* MoF6 adsorbed on bare bixbyite Y2O3(111), coverage 0.52 per nm², reacted: split into MoF5 (on O and Y) and F (on Y), 1 Mo-F bond opened: HSE06-D3//r²SCAN+rVV10 (remark: not checked against measurements; other products may be lower) reactive adsorption energy E_ads vs. gas-phase adsorbate (more negative = stronger binding) -3.81 eV
* adsorbed Si2H6 on Si(111):Cl with every surface Si site bearing one Cl, coverage 0.87 per nm², reacted: split into SiH3 (on Si) and SiH3Cl (with Cl from the surface, unbound), 1 Si-Si bond opened: RPBE-D3//r²SCAN+rVV10 (remark: not checked against measurements; other products may be lower) reactive adsorption energy E_ads vs. gas-phase adsorbate (more negative = stronger binding) -0.46 eV
* ClF3-adsorbed hydroxylated bixbyite In2O3 (111) surface, 3.4 bridging OH groups/nm², coverage 0.56 per nm², reacted: split into OFCl (with O from the surface, unbound) and 2 × F (on In), 2 Cl-F bonds opened: rev-vdW-DF2//r²SCAN+rVV10 (remark: not checked against measurements; other products may be lower) reactive adsorption energy E_ads vs. gas-phase adsorbate (more negative = stronger binding) -2.59 eV
* W(CO)6 adsorbed on the bare (111) facet of Pd, coverage 0.95 per nm², reacted: split into WC5O5 (on Pd) and CO (on Pd), 1 W-C bond opened: r²SCAN+rVV10 (remark: this method missed its lab check; other products may be lower) reactive adsorption energy E_ads vs. gas-phase adsorbate (more negative = stronger binding) -4.23 eV
* SiH2Cl2 adsorbed on the bare (110) facet of Cu, coverage 0.93 per nm², reacted: split into SiH2Cl (on Cu) and Cl (on Cu), 1 Si-Cl bond opened: vdW-DF2 (remark: the same calculation in r2SCAN+rVV10 missed its lab check; other products may be lower) reactive adsorption energy E_ads vs. gas-phase adsorbate (more negative = stronger binding) -0.81 eV
* Ru(EtCp)2 adsorbed on bare TiN(111), ending in Ti, coverage 0.68 per nm², reacted: split into RuC14H16 (on Ti) and 2 × H (on Ti), 3 Ru-C and 3 C-H bonds opened and 1 Ru-H bond formed: rev-vdW-DF2 (remark: the same calculation in r2SCAN+rVV10 missed its lab check; other products may be lower) reactive adsorption energy E_ads vs. gas-phase adsorbate (more negative = stronger binding) -7.25 eV
* Sn(NMe2)4 adsorbed on bare θ-TaN(0001), ending in Ta, coverage 1.12 per nm², reacted: split into SnC6H16N3 (on Ta), C2H5N (on Ta) and 3 × H (on Ta), 1 Sn-N and 3 C-H bonds opened: vdW-DF2 (remark: the same calculation in r2SCAN+rVV10 missed its lab check; the surface is metastable, as it has a lower form; other products may be lower) reactive adsorption energy E_ads vs. gas-phase adsorbate (more negative = stronger binding) -6.23 eV
* SiH2(NHtBu)2 adsorbed on bare Si0.5Ge0.5(100), with buckled dimers (p(2×2)), coverage 0.41 per nm², reacted: split into SiC4H12N (on Ge and Si) and C4H10N (on Si), 1 Si-N bond opened: r²SCAN+rVV10 (remark: this method missed its lab check; one random arrangement of the alloy; other products may be lower) reactive adsorption energy E_ads vs. gas-phase adsorbate (more negative = stronger binding) -2.77 eV
* SiH2Cl2 adsorbed on GaAs(110) with one OH on each top Ga and one H on each top As, coverage 0.74 per nm², reacted: split into SiOH3Cl (with OH from the surface, unbound) and Cl (on Ga), 1 Si-Cl bond opened: HSE06-D3//r²SCAN+rVV10 (remark: not checked against measurements; the surface is metastable, as it has a lower form; other products may be lower) reactive adsorption energy E_ads vs. gas-phase adsorbate (more negative = stronger binding) -1.82 eV
* Si2Cl6 adsorbed on the clean AlN(10-10) surface, coverage 1.08 per nm², reacted: split into Si2Cl4 (on Al and N) and 2 × Cl (on Al), 2 Si-Cl bonds opened: r²SCAN+rVV10 (remark: not checked against measurements; other products may be lower) reactive adsorption energy E_ads vs. gas-phase adsorbate (more negative = stronger binding) -6.41 eV
* InMe3 adsorbed on Ge(100)-(2×1), with one SH and one H on each dimer, and every SH on the same side of the row, coverage 0.78 per nm², reacted: split into InC2H7S (with SH from the surface, on S) and CH3 (on Ge), 1 In-C bond opened: HSE06-D3//r²SCAN+rVV10 (remark: not checked against measurements; other products may be lower) reactive adsorption energy E_ads vs. gas-phase adsorbate (more negative = stronger binding) -1.38 eV
* InMe3 adsorbed on bare Re(0001), coverage 0.95 per nm², reacted: split into InCH3 (on Re) and 2 × CH3 (on Re), 2 In-C bonds opened: r²SCAN+rVV10 (remark: this method missed its lab check) reactive adsorption energy E_ads vs. gas-phase adsorbate (more negative = stronger binding) -4.25 eV
* ZrCp(NMe2)3 adsorbed on hydroxylated monoclinic HfO2(001), with 7.6 bridging OH per nm², coverage 0.95 per nm², reacted: ZrC11H24N3 (with H from the surface, on Hf and O), 3 Zr-C bonds opened: ωB97M-V//r²SCAN+rVV10 (remark: not checked against measurements; other products may be lower) reactive adsorption energy E_ads vs. gas-phase adsorbate (more negative = stronger binding) -2.14 eV
* aniline adsorbed on chlorinated α-Al2O3(0001), with 5.1 terminal Cl and 5.1 bridging OH per nm², coverage 0.73 per nm², reacted: C6H8N (with H from the surface, unbound): rev-vdW-DF2//r²SCAN+rVV10 (remark: not checked against measurements; other products may be lower) reactive adsorption energy E_ads vs. gas-phase adsorbate (more negative = stronger binding) -1.65 eV
* CH3COOH* on bare ZrN(100), coverage 0.73 per nm², reacted: split into C2H3O2 (on Zr) and H (on Zr), 1 O-H bond opened: r²SCAN+rVV10 (remark: this method missed its lab check; other products may be lower) reactive adsorption energy E_ads vs. gas-phase adsorbate (more negative = stronger binding) -3.53 eV
* ethanethiol on the clean Nb(110) surface, coverage 0.81 per nm², reacted: split into C2H5S (on Nb) and H (on Nb), 1 S-H bond opened: r²SCAN+rVV10 (remark: this method missed its lab check; other products may be lower) reactive adsorption energy E_ads vs. gas-phase adsorbate (more negative = stronger binding) -4.31 eV